[MACE-MPA-0 (machine-learned potential)] ordered Mg0.5Zn0.5O [P3m1, No. 156], (11-20) plane strained biaxially by +2%: mean atomic volume = 12.5 Å³/atom